## ZrTi2N3 (space group P4/nmm)
PET-OMat-S (machine-learned potential) results
B0: 244 GPa

## Mn4Fe3Ni (space group Fmm2)
r2SCAN results
B0: 307 GPa

## Ba2ZnO3 (space group Cmc2_1)
PET-OMat-S (machine-learned potential) results
B0: 59 GPa

## Ba2SrAl2As4 (space group C2/m)
PBEsol results
B0: 42 GPa